Computed values

A defect pair of H at an interstitial site and H at an interstitial site (H_i–H_i) in theta-Al2O3 (charge -1, spin 1/2, about C1 symmetry, nucleus: Al with 4 O at 1.76 to 1.83 Å and 1 H at 2.00 Å, 2.0 Å from the atom with the most spin) was studied in r²SCAN on HSE06 geometries (remark: this charge is never the stable one; the isotropic part lacks core polarization), where its isotropic ²⁷Al HFCC equals 11.2 MHz and its ²⁷Al dipolar hyperfine coupling b (A∥ = a_iso + 2b) equals 7.42 MHz.

O on N's site next to Y on Al's site in wurtzite AlN (P63mc) (charge 0, spin 1/2, about C1 symmetry, nucleus: Al with 4 N at 1.87 to 1.90 Å, 3.09 Å from the atom with the most spin) was studied in r²SCAN on HSE06 geometries (remark: this charge is never the stable one; the isotropic part lacks core polarization), where its isotropic ²⁷Al HFCC equals 32.1 MHz and its ²⁷Al dipolar hyperfine coupling b (A∥ = a_iso + 2b) equals 1.40 MHz.